First-principles data

K2PdO2 in Immm
functional: hybrid DFT (HSE06)
calculated direct gap E_g^dir: 3.52 eV

Co(SO4)F in C2/c
functional: r2SCAN+U
theoretical density: 3.44 g/cc